Pt3Ni2Au (P4/mmm, tetragonal), at 10 GPa / LDA / computed E_gap 0.00 eV
ilmenite-type ZnTiO3 (R-3, rhombohedral) / HSE06 / computed E_gap 4.76 eV [experiment: band gap 3.1 eV]
ordered Cd0.75Zn0.25S (P-43m, cubic), at 1.5 GPa / HSE06 / computed E_gap 2.23 eV
InGaNSb (Pmn21, orthorhombic) / r2SCAN+rVV10+SOC / computed E_gap 0.00 eV